{"compound": "InGaZnO4 quenched into the amorphous state at 3 K ps⁻¹", "system": "Ga atom (bonded to 4 O; 2.51 Å from the defect) at interstitial H (charge -1; as a hydroxyl; nearest metals Ga at 2.4 Å, Ga at 2.5 Å, Zn at 2.5 Å, Ga at 2.8 Å and In at 2.8 Å)", "method": "r2SCAN", "remark": "not checked against measurements; a learned potential made the glass; the structure isn't a minimum in HSE06; metals trap two of the electrons, and in HSE06 such forms are almost never as stable as charge +1; includes a lasting rearrangement of the glass; without the cell's charged background, about 0.2 eV higher per unit of positive charge; with the core hole its sign may differ", "initial-state Ga 1s binding energy relative to the average for gallium in the defect-free film [eV]": -0.04, "initial-state Ga 1s core-level shift (CLS) from the same atom's binding energy in the pristine structure [eV]": -0.04}